DFT results

With DD-RSH-CAM, we obtain for interstitial H (H_i) in Si-I (remark: this method missed its lab check) a trap level E_t − E_v (+/−) of 0.76 eV and a trap depth E_c − E_t (+/−) of 0.33 eV.
Calculations on a-InGaZnO4 (cooled at 3 K/ps) with interstitial O (at a site where it rests at charge 0 as a peroxide ion, with O bonded to Ga at 1.89 Å, Zn at 2.01 Å, Ga at 2.27 Å, and O bonded to Ga at 1.96 Å, Zn at 2.26 Å) with DFT-HSE06 (remark: a learned potential made the glass; not checked against measurements, and a related check on crystals missed; one site in one model) yield a trap level E_t − E_v (0/2−) of 1.61 eV.
With DFT-r2SCAN, we obtain for an extra La atom in amorphous Si3N4 (mean over cells' lowest sites) (remark: not checked against measurements; a learned potential made the glass; the guest binds to a flaw of the glass in some cells; charge or spin leaves the guest in some cells) a trap level E_t − E_v (+/0) of 2.54 eV.
Calculations on a vacancy of S beside a vacancy of S across the layer in free-standing monolayer SnS (puckered) with DFT-HSE06 (remark: such values missed their lab check) yield a trap level E_t − E_v (+/0) of 0.85 eV, a trap depth E_c − E_t (+/0) of 1.39 eV, a vacuum-referenced (+1/0) charge transition level of -4.37 eV, a trap level E_t − E_v (0/−) of 1.63 eV, a trap depth E_c − E_t (0/−) of 0.60 eV and a vacuum-referenced (0/-1) charge transition level of -3.58 eV.
With DD-RSH-CAM, we obtain for interstitial W in Si2ON2 (Cmc21) (remark: a lower state may be missing; spin-orbit coupling matters here, and is left out; less sure for a partly filled d or f shell; the carriers may be the host's own; a charge may not be stable; the host's gap may be too wide; this method missed its lab check) a trap level E_t − E_v (3−/4−) of 7.66 eV and a trap depth E_c − E_t (3−/4−) of 0.45 eV.
Calculations on Co at the Cd position (Co_Cd) in wurtzite CdS with r²SCAN+rVV10 with HSE06 band edges (remark: less sure for a partly filled d or f shell; this method missed its lab check) yield a trap level E_t − E_v (+/0) of 0.22 eV and a trap depth E_c − E_t (+/0) of 2.01 eV.
With r²SCAN with HSE06 band edges, we obtain for interstitial N (N_i) in beta-Ga2O3 (remark: a lower state may be missing; a charge may not be stable; the host's gap may be too narrow) a trap level E_t − E_v (2+/+) of 1.61 eV and a trap depth E_c − E_t (2+/+) of 2.58 eV.
With DD-RSH-CAM, we obtain for interstitial As (As_i) in cubic SrTiO3 (remark: a lower state may be missing; this method missed its lab check) a trap level E_t − E_v (3+/−) of 3.69 eV and a trap depth E_c − E_t (3+/−) of 0.58 eV.